Calculated properties

[B2GP-PLYP-D3(BJ)//ωB97X-D3(BJ)] reaction NbF3Cl2(g) + e⁻ → NbF3Cl(g) + Cl⁻(g) (remark: not checked against measurements): thermochemical onset at 0 K = -0.01 eV
[RPBE on rescaled r²SCAN geometries] excess chlorine atom in a-Ru50Ta50, in one cell, at the highest saddle of the easiest endless path, with nearby atoms Ta 2.32, Ta 2.33, Ru 2.48, Ta 2.48, Ru 2.59, Ta 2.71 Å away, without zero-point energy (remark: not checked against measurements; for H in metallic glasses such barriers are mostly above the measured ones; a learned potential made the glass): per-atom permeation barrier relative to gaseous Cl2 = 3.29 eV, E_a for diffusion = 2.07 eV
[HSE06] SiO2 on Si(110), Si dangling bond (backed by three Si, a centre of the Pb family) near the interface, 0.9 Å into the Si from interface 2 (remark: one site in one model): total spin magnetic moment (q = -1) = 0.00 Bohr magnetons, nearest-neighbour distance of the Si atom (Si–Si), q = -1 = 2.296 angstrom, IAO-based partial atomic charge on Si at total charge -1 = -0.39 e
[RPBE//r²SCAN+rVV10] initially bare Si(100), with buckled dimers (p(2×2)), after adsorbing 5.1 HF per nm², 1.18 nm² cell (remark: a rebuilt layer, which a real surface needn't reach; r2SCAN+rVV10 missed its lab check on level shifts): vacuum level shift relative to the unmodified surface, referenced to the electrostatic potential deep in the slab = 0.27 eV
[RPBE//PBE0-D3(BJ)] the gas-phase reaction SiBrI3 → SiBrI2 + I: molar reaction enthalpy at 298 K = 225.5 kJ mol⁻¹
[rev-vdW-DF2//r²SCAN+rVV10] hydroxylated α-Al2O3(0001), with 15.3 bridging OH per nm², reaction O-H* + MoCl5 → O-MoCl4* + HCl (first ligand exchange), 1.37 nm² cell (remark: not checked against measurements): ΔE_ads before reaction (negative if bound) = -1.18 eV, ΔE_rxn from the separated reactants to the separated products = -1.09 eV, energy change from the separated reactants to the separated products, at the energetically preferred site found = -1.14 eV, reaction energy from separated reactants to adsorbed products, before desorption = -1.52 eV, desorption energy E_des (gaseous product) = 0.43 eV
[HSE06-D3//r²SCAN+rVV10] SiH4/a-HfO2, clean amorphous surface, coverage 0.84 per nm², reacted: split into SiH3 (on O) and H (on Hf), 1 Si-H bond opened (remark: not checked against measurements; one small patch, and a learned potential made the glass; other products may be lower): energy of reactive adsorption from the gas phase, negative for exothermic adsorption = -1.63 eV
[r²SCAN+rVV10] bare Ru(0001), reaction [CHO2]* + Ru(tmm)(CO)3 → [CHO2]Ru(tmm)(CO)2* + CO (Ru(tmm)(CO)3 = tricarbonyl(trimethylenemethane)ruthenium) at a full inhibitor layer of HCOOH (bound by HCOOH → CHO2* + ½ H2; 7.6 per nm²), 1.57 nm² cell (remark: not checked against measurements; an unconfirmed saddle): apparent activation energy relative to the separated reactants = 1.90 eV, ΔE‡ (from the adsorbed state) = 2.51 eV
[r²SCAN] a-InGaZnO (In:Ga:Zn = 2:1:1), O atom (neighbours In at 2.13 Å (which has 5 O), In at 2.16 Å (5 O), Ga at 2.20 Å (5 O), In at 2.33 Å (5 O); 2.44 Å from the defect) at an O vacancy (charge +2; the missing O was bonded to 4 In; nearest metals In at 2.1 Å, In at 2.5 Å, In at 2.6 Å, In at 2.7 Å and Zn at 3.6 Å) (remark: such values missed their lab check; a learned potential made the glass): oxygen-17 quadrupolar coupling C_Q = 3.69 MHz, asymmetry parameter η of the electric field gradient tensor = 0.69
[r²SCAN-D4//PBE0-D3(BJ)] the gas-phase reaction V(OiPr)4 + NH3 → V(NH2)(OiPr)3 + iPrOH (remark: not checked against measurements): enthalpy change of the reaction at 298 K = 56.5 kJ mol⁻¹
[B2GP-PLYP-D3(BJ)//ωB97X-D3(BJ)] reaction ZrF(g) → Zr(g) + F(g) (remark: not checked against measurements; a ground state's spin is unsure; spin-contaminated; an atom's spin-orbit lowering may be too small): BDE at 0 K = 6.30 eV
[PBEsol] α-cristobalite SiO2(101) with a single-silanol density of 4.9 nm⁻², band of the O-H stretch of hydrogen-bonded OH bonded to Si (one mode per cell) at the reacting site after the step O-HfCl3* + N2H4 → O-HfCl2(NHNH2)* + HCl (earlier: HfCl4 binds at O-H and loses Cl as HCl), in-plane cell area of 1.6 nm² (remark: such values missed their lab check in r2SCAN+rVV10; the product may have lower forms): harmonic frequency = 2973 cm^-1
[B2GP-PLYP-D3(BJ)//ωB97X-D3(BJ)] the gas-phase dissociative electron attachment e⁻ + HNEt2 → NEt2⁻ + H, parent molecule: diethylamine (remark: not checked against measurements): thermochemical onset at 0 K = 3.21 eV
[HSE06] O vacancy with added NH near the interface of amorphous HfO2 on amorphous InGa3Zn2O8, distance from interface 1 into the amorphous HfO2: 0.2 Å (remark: one site in one model; shallow levels aren't counted; the passivant doesn't stay bonded at the defect; includes a wider rearrangement of the stack): stable charge state at the VBM of amorphous InGa3Zn2O8 = 4 e, equilibrium charge state at E_F = E_C in a-InGa3Zn2O8 = 0.00 e
[scalar-relativistic r²SCAN] an isolated pair of neutral Na and Cl atoms, lowest electronic state found: highest occupied one-electron energy level at an internuclear separation of 0.4 Å = -4.60 eV, highest occupied one-electron energy level at an internuclear separation of 0.45 Å = -4.30 eV, highest occupied one-electron energy level at an internuclear separation of 0.5 Å = -4.91 eV, highest occupied one-electron energy level at an internuclear separation of 0.6 Å = -5.05 eV, highest occupied one-electron energy level at an internuclear separation of 0.7 Å = -5.00 eV, highest occupied one-electron energy level at an internuclear separation of 0.8 Å = -4.80 eV
[r²SCAN+rVV10] amorphous Si3N4 substrate covered with NH2 at 4.3 per nm² and NH at 4.3 per nm², etch step (*N)2Si(OH)2 + H2O(g) → (*N)Si(OH)3 + *NH (H2O breaking the Si-N back bond; once the site has reacted with 1 H2O), reacting Si: initial d(Si-O) = 1.63, 1.66 Å, d(Si-N) = 1.75, 1.79 Å, 1.75 Å bond broken, 1.16 nm² supercell (remark: its edge-sharing tetrahedra may be unusually reactive; one patch of a glass that a learned potential made; one site of one small amorphous model; the surface is metastable, as it has a lower form): ΔZPE_rxn (separated reactants → product) = 0.15 eV
[HSE06 + Boltzmann transport with a constant mean free path] intermetallic PtTl2 (space group I4/mcm), at the r2SCAN equilibrium geometry (remark: the same calculation in r2SCAN missed its lab check; a component's sign depends on the scattering that is assumed): ordinary R_H at 295 K (H ∥ a, low-field limit, negative if electron-like) = -2.65 ×10⁻¹⁰ m³/C, ordinary part of the weak-field Hall coefficient at 295 K for H//c (R_H < 0 if electron-like) = -4.89 ×10⁻¹⁰ m³/C, 295 K ordinary Hall coeff. (low field, avg. over directions, − for electrons, + for holes) = -3.40 ×10⁻¹⁰ m³/C
[rev-vdW-DF2//r²SCAN+rVV10] bare tungsten(110), reaction [CH2O]* + HfI4 → I* + [CH2O]HfI3* at a full inhibitor layer of trimethoxy(propyl)silane (bound by Si(nPr)(OMe)3 → SiC5H13O2* + CH2O* + ½ H2; 2.0 per nm²), A = 1.48 nm² per cell (remark: not checked against measurements): ΔE_rxn (separated reactants → adsorbed products) = -1.06 eV
[ωB97M-V//ωB97X-D3(BJ)] I⁺ elimination from CClI2⁺ in vacuum to yield CClI (remark: not checked against measurements): 0 K dissociation energy = 4.39 eV
[PBEsol] wurtzite AlN doped with 41.7% Sc on the cation sites, (0001) film, -2% biaxial strain, one Al28Sc20N48 SQS (remark: not checked against measurements): longitudinal wave velocity along the c axis at constant electric displacement = 8.37 km/s
[LAK on r²SCAN geometries] a-InGaZnO (In:Ga:Zn = 10:1:1), O atom (bonded to 4 In at 2.10 to 2.45 Å), quenched, defect-free, sample ID 4 (remark: such values missed their lab check; a learned potential made the glass): oxygen-17 quadrupolar coupling C_Q = 2.31 MHz
[r²SCAN] zinc-blende SiGe (space group F-43m), B on Ge's site next to interstitial H, an ordered alloy, charge 0, C3v symmetry, atom: the defect's H, with 1 B and 1 Si as neighbours: B–H–Si bond angle = 180 °
[rev-vdW-DF2] Si2* on Si-terminated CoSi2(111): Bader charge on the adsorbate (net) = 0.29 e, adsorption-induced work function shift Δφ for a surface area of 1.12 nm² per adsorbate = -0.13 eV, wavenumber of the stiffest harmonic adsorbate mode = 397 cm^-1
[HSE06 on r²SCAN geometries] low-density a-InGaZnO4 (ρ = 4.75 g/cm³), O atom (bonded to 2 In, 1 Ga and 1 Zn; 3.63 Å from the defect) at an O vacancy (charge +2; the missing O was bonded to 3 In and 1 Ga; nearest metals In at 2.0 Å, Ga at 2.2 Å, In at 2.4 Å, In at 2.8 Å and Zn at 3.5 Å) (remark: such values missed their lab check; a learned potential made the glass; the sign means little, as η is near 1): oxygen-17 quadrupolar coupling C_Q = 2.53 MHz